First-principles data

InGaZnO4 (space group #10), iridium substituting for gallium, Ga and Zn ordered in rows, charge 0, spin 1, about Cs symmetry, nucleus: O with 2 Zn at 1.96 Å, 1 Ga at 2.04 Å and 1 Ir at 2.10 Å, 2.1 Å from the atom with the most spin / DD-PBE0 on HSE06 geometries / isotropic ¹⁷O hyperfine constant A_iso -47.1 MHz / ¹⁷O dipolar hyperfine coupling T (A∥ = a_iso + 2T) -8.10 MHz / ¹⁷O quadrupole coupling constant -2.48 MHz / Voronoi spin population of the atom 0.200 electrons
H interstitial near the amorphous La2O3/amorphous SiO2 interface, distance to interface 1 = 4.2 Å, in a-SiO2, CN(O) = 1 at q = +1, CN(Si) = 1 at q = -1 / HISS (remark: one site in one model; not converged with the cell's size; its depth differs with its charge; the same calculation in HSE06 missed its lab check) / U_eff = E(q+1) + E(q−1) − 2E(q) at q = 0 -2.34 eV
C-type Y2O3, aluminum substituting for yttrium next to nitrogen substituting for oxygen, charge 0, spin 1/2, on the Y site with 6 O at a mean 2.28 Å, about C1 symmetry, nucleus: O with 4 Y at 2.22 to 2.31 Å, 4.69 Å from the atom with the most spin / PBEsol on HSE06 geometries / isotropic ¹⁷O hyperfine constant A_iso -4.29 MHz / ¹⁷O dipolar hyperfine coupling T (A∥ = a_iso + 2T) -2.12 MHz / Voronoi spin population of the atom 0.013 electrons
amorphous Ga-Zn-O with Ga:Zn = 5:1, O atom (neighbours Ga at 1.83 Å (which has 4 O), Ga at 1.84 Å (4 O)), pristine structure from quench run 3, 1 eV line broadening, absolute energy scale set by the measured peak of ZnO / r²SCAN with half a core hole (remark: not checked against measurements; a learned potential made the glass) / σ_peak (O K-edge absorption, 1st of 3 peaks) 1.32 Mb / absolute height of the 2nd of 3 peaks in the oxygen K-edge absorption spectrum 1.32 Mb / σ_peak (O K-edge XAS, peak 3 of 3) 0.56 Mb
tetragonal SrTiO3 (space group I4/mcm), vanadium (V, which isn't a vacancy) on Ti's site, charge 0, spin 1/2, about C1 symmetry, nucleus: Ti with 6 O at 1.87 to 2.05 Å, 3.87 Å from the atom with the most spin, mean of 2 alike / DD-PBE0 on HSE06 geometries (remark: some of the distortion may be the host's own) / Voronoi spin population of the atom 0.010 electrons
beta-Si3N4, osmium substituting for silicon, charge +2, spin 1, about Cs symmetry, nucleus: N with 2 Si at 1.76 to 1.79 Å and 1 Os at 1.86 Å, 1.86 Å from the atom with the most spin, mean of 2 alike / r²SCAN on HSE06 geometries (remark: the ground state is unsure) / Voronoi spin population of the atom 0.214 electrons
bilayer of GaSe-type Ga2SSe (S-Ga-Ga-Se from the bottom) on H-MoTe2 in AbA BaaB stacking, stacking order: bottom → top, anions: uppercase, in-plane lattices: strained to match / optB86b-vdW (remark: not checked against measurements) / absolute VBM position (referenced to the vacuum above) -4.898 eV / conduction-band minimum (CBM) measured from the upper-surface vacuum level -3.909 eV
wurtzite GaN (space group P63mc), interstitial Pt, charge +3, spin 1/2, about C1 symmetry, nucleus: Ga with 4 N at 1.82 to 2.08 Å and 1 Pt at 2.40 Å, 2.4 Å from the atom with the most spin / r²SCAN on HSE06 geometries (remark: this charge is never the stable one) / CQ(⁶⁹Ga) -59.1 MHz / Voronoi spin population of the atom -0.004 electrons
4H-SiC, niobium substituting for silicon, 4H polytype, charge -1, spin 1, on the quasi-cubic site of Si, about C3v symmetry, nucleus: Nb with 5 C at 2.08 to 2.78 Å, part of the defect and with the most spin / r²SCAN on HSE06 geometries (remark: transition-metal guests' couplings missed their lab check; much of the isotropic part may be the PAW potential's error; the PAW potential put a test molecule's isotropic part far off; the orbital term is left out, and may be large; in a test radical the isotropic part was over 25% off the all-electron value) / isotropic HFCC of niobium-93 -151 MHz
amorphous In-Ga-Zn-O (In:Ga:Zn = 4:1:1), In atom (with a share of the trapped electrons; neighbours O at 2.17, 2.20, 2.23 and 2.37 Å; nearest metal In at 2.81 Å; 2.63 Å from the defect) at interstitial H (charge -1; as a hydroxyl; nearest metals In at 2.6 Å, In at 2.6 Å, In at 2.7 Å, Ga at 3.1 Å and In at 3.1 Å) / LAK on r²SCAN geometries (remark: such values missed their lab check, which had only other elements; a learned potential made the glass; metals trap two of the electrons, and in HSE06 such forms are almost never as stable as charge +1; includes a lasting rearrangement of the glass) / ¹¹⁵In quadrupolar coupling constant C_Q -277 MHz / EFG asymmetry parameter η 0.68
aqueous cleavage of the Ge-O bond of Ge(GeH3)2(OH)-OGeH3 (a cluster model of germanium's native oxide) by water, 3 additional explicit water molecules, pure water, direct pathway without an adduct / ωB97M-V/C-PCM//B3LYP-D4 (remark: this method missed its lab check) / Gibbs free energy of association of the separated reactants into the reactant complex at 25 °C 12.9 kJ mol⁻¹ / transition-state free energy relative to infinitely separated reactants at 25 °C (new Ge–O bond forms as old Ge–O bond breaks, with 2 H transfers) 97.6 kJ mol⁻¹ / G(product complex) − G(separated reactants) at 25 °C 27.4 kJ mol⁻¹
bare NiAl (110) substrate, F atom (bonded to Ta; one of 3 alike) of intact adsorbed TaF5, areal coverage of 1.08 per square nanometer / r²SCAN ΔSCF on r²SCAN+rVV10 geometries (remark: not checked against measurements) / ΔEB(F 1s) + Φ(adsorbate-free surface), relative to the average over 5 F bonded to Ta in gaseous TaF5 -3.38 eV / initial-state part of the F 1s shift (relative to F bonded to Ta in gaseous TaF5, a mean over 5 such atoms, after adding the adsorbate-free surface's work function) -0.66 eV / final-state (screening) part of the F 1s shift (relative to F bonded to Ta in gaseous TaF5, a mean over 5 such atoms, after adding the adsorbate-free surface's work function) -2.72 eV